HSE06@PBE predicts that InAl2BN4 (Amm2) has a theoretical energy band gap of 1.3 eV.

r²SCAN predicts that tetragonal WSe3 (No. 129) has a heat of formation of 0.1 eV per atom.

GGA-PBE gives a two-dimensional crystal of MnNiCl4 an EA of 5.5 eV.

PBE+U gives GdCr10Ga3C (Fmm2) a heat of formation of 0.0 eV per atom.

SevenNet-0 (machine-learned potential) predicts that tetragonal TiNbCu2 (No. 99) has a heat of formation of -0.1 eV per atom.

r²SCAN predicts that Ta10Ge3Si3 (Fmm2) (+2% uniaxial strain along [100]) has an atomic volume of 16 A^3/atom.

HSE06@PBE predicts that α-MgCl2 has a theoretical energy band gap of 7.0 eV. In the lab, it shows a band gap of 9.2 eV.

GGA-PBEsol predicts that hexagonal Fe2P (remark: doubtful) has a DOS spin polarization near E_F of -43.75 %.

MACE-MPA-0 (machine-learned potential) gives Ti5SiC6 (P31m) an atomic volume of 12 A^3/atom.

GGA-PBE predicts that tetragonal VNb2GeSi5 (No. 107) (pressurized to 3 GPa) has an average DOS within approximately ±0.2 eV of the Fermi level of 0.345 states/eV per atom.

GGA-PBE gives orthorhombic Cd7S3Se2Te2 (No. 44) (biaxial ε_∥ = -0.5%, (010) plane) a theoretical energy band gap of 0.3 eV.

GGA-PBE gives a two-dimensional crystal of GeS (constrained to the GeSe lattice) a theoretical smallest valence-to-conduction band gap at the same k-point of 1.796 eV.